DFT results

Calculations on Ag₄Al₃ [R3, rhombohedral] with r2SCAN+SOC yield a D(E) averaged from about 0.4 eV below to about 0.4 eV above EF of 0.287 states/eV per atom. With r2SCAN+rVV10+SOC, we obtain for B11 TiAu [P4/nmm, tetragonal] a D(E) averaged from about 0.4 eV below to about 0.4 eV above EF of 0.537 states/eV per atom. With DFT-r2SCAN, we obtain for Pd₈In [I4/mmm, tetragonal] a lattice parameter a of 8.389 Å, a cell length c of 3.927 Å, a mass density of 11.61 g/cc, a mean nearest-neighbour (NN) spacing of 2.776 Å and a shortest interatomic distance of 2.774 Å. With DFT-HSE06, we obtain for a MgRh₄Zn₃(112̄0) slab [R3̄m, rhombohedral] (6.4 Å thick) a computed energy gap of 0.00 eV. With optB86b-vdW+U, we obtain for Mn₂SCl₂ [C2/m, monoclinic] a maximum atom-resolved spin moment of 4.579 Bohr magnetons. Calculations on Nb₂IrPd [P4/mmm, tetragonal] with rev-vdW-DF2 yield a D(E) averaged from about 0.2 eV below to about 0.2 eV above EF of 0.798 states/eV per atom and an average band velocity magnitude at EF of 5.092 10⁵ m/s. Calculations on a neutral Zr antisite on the Hf site (ZrHf) (site 2 of 4) in a sheet of Hf₄ZrSe₈Te₂ (30-atom simulation cell) with MS1 (remark: doubtful: the cell may not be fully relaxed) yield a conduction band minimum below the vacuum level of 4.94 eV. With DFT-r2SCAN, we obtain for Mn substituting for V (site 2 of 2) in Ta3NbV2C6 [P3m1] (1 in 8) (remark: doubtful) an energy of substitution of 1.60 eV. Calculations on the neutral La vacancy (VLa) (13-fold site) in La₃ZnO [Imma, orthorhombic] (30-atom simulation cell) with DFT (LDA) (remark: doubtful: a label or description may not fit the structure that was computed) yield a D(E) averaged from about 0.4 eV below to about 0.4 eV above EF of 0.767 states/eV per atom. With r2SCAN+D3(BJ)-ATM, we obtain for a Cd₂Hg₃S₃Se₂(0 1 0) slab [Imm2, orthorhombic] (8.5 Å thick) a surface energy per unit area of 0.36 J/m^2. Calculations on Pd₅Pt₃Zn₃ [Cm, monoclinic] with DFT-r2SCAN yield a mean Pd–neighbor distance (12 nearest neighbors) of 2.751 Å and a mean Pt–neighbor distance (12 nearest neighbors) of 2.750 Å. Calculations on YNbSi [P4/nmm, tetragonal] with DFT-r2SCAN yield a mean atomic volume of 20.8 Å^3/atom. With MVS, we obtain for a TiTaNi₂Si₂(0 1 0) slab [Amm2, orthorhombic] (5.9 Å thick) a D(E) averaged from about 0.2 eV below to about 0.2 eV above EF of 0.684 states/eV per atom. With DFT-PBEsol, we obtain for the neutral Bi vacancy (VBi) in CaRuBi₂O₈ [P2/m, monoclinic] (24-atom simulation cell) a D(E) averaged from about 0.4 eV below to about 0.4 eV above EF of 0.347 states/eV per atom. With DFT-PBEsol, we obtain for a Bi₂AsS₂(0 1 0) slab [C2/m, monoclinic] (8.1 Å thick) a conduction band minimum below the vacuum level of 4.91 eV. Calculations on Co replacing S (CoS) (site 3 of 8) in AsS₂ [P2₁, monoclinic] (1 in every 16 substituted) with rVV10 yield an energy of substitution of 1.55 eV.